Simulation summary

We ran SevenNet-l3i5 (machine-learned potential) on Sc4AlGaN6 (C2/m) and found that its Voigt–Reuss–Hill shear modulus is 92.92 GPa, its modulus of elasticity (Hill average) is 241.2 GPa, its polycrystalline Poisson's ratio ν (Hill average) is 0.298, its longitudinal wave speed cL in a polycrystal is 8.320 km s⁻¹, its aggregate shear-wave velocity VS is 4.466 km s⁻¹ and its Debye temperature from elastic wave velocities is 673.5 K. We ran PET-OMat-S (machine-learned potential) on FeCo₃ (#221) and found that its Voigt–Reuss–Hill shear modulus is 76.09 GPa, its modulus of elasticity (Hill average) is 200.4 GPa, its elastic modulus C11 is 234.8 GPa, its elastic modulus C12 is 156.7 GPa, its elastic modulus C44 is 118.7 GPa and its polycrystalline Poisson's ratio ν (Hill average) is 0.317. We ran SevenNet-0+D3(BJ) (machine-learned potential) on BiSbSTe₂ (#160) and found that its Voigt–Reuss–Hill shear modulus is 11.47 GPa, its modulus of elasticity (Hill average) is 31.81 GPa, its elastic modulus C11 is 65.27 GPa, its elastic modulus C12 is 37.93 GPa, its elastic modulus C13 is 38.89 GPa and its elastic modulus C33 is 60.11 GPa. We ran SevenNet-0 (machine-learned potential) on GaBiO4 (P3121) and found that its Voigt–Reuss–Hill shear modulus is 5.45 GPa, its modulus of elasticity (Hill average) is 14.96 GPa, its elastic modulus C11 is 24.93 GPa, its elastic modulus C12 is 15.93 GPa, its elastic modulus C13 is 12.09 GPa and its elastic modulus C33 is 51.37 GPa. We ran PET-OMAD-S (machine-learned potential) on Ga4P2AsSb (Cm) and found that its Voigt–Reuss–Hill shear modulus is 37.97 GPa, its modulus of elasticity (Hill average) is 95.59 GPa, its polycrystalline Poisson's ratio ν (Hill average) is 0.259, its empirical Vickers hardness estimate is 5.733 GPa, its longitudinal wave speed cL in a polycrystal is 4.861 km s⁻¹ and its aggregate shear-wave velocity VS is 2.773 km s⁻¹. When zinc-blende MgTe is calculated with PET-OMat-S (machine-learned potential), the Voigt–Reuss–Hill shear modulus is 8.59 GPa, the modulus of elasticity (Hill average) is 23.51 GPa, the elastic modulus C11 is 36.08 GPa, the elastic modulus C12 is 26.84 GPa, the elastic modulus C44 is 12.99 GPa and the polycrystalline Poisson's ratio ν (Hill average) is 0.369. When Al₄As₃P (#156) is calculated with SevenNet-l3i5+D3(BJ) (machine-learned potential), the Voigt–Reuss–Hill shear modulus is 32.08 GPa, the modulus of elasticity (Hill average) is 84.80 GPa, the elastic modulus C11 is 127.7 GPa, the elastic modulus C12 is 63.68 GPa, the elastic modulus C13 is 47.01 GPa and the elastic modulus C33 is 142.4 GPa. We ran PET-OMat-S (machine-learned potential) on Ga₂AsSb (#115) (cell parameters taken from In₂AsSb) and found that its Voigt–Reuss–Hill shear modulus is 23.00 GPa, its modulus of elasticity (Hill average) is 47.37 GPa, its elastic modulus C11 is 49.19 GPa, its elastic modulus C12 is -2.45 GPa, its elastic modulus C13 is 4.19 GPa and its elastic modulus C33 is 40.90 GPa.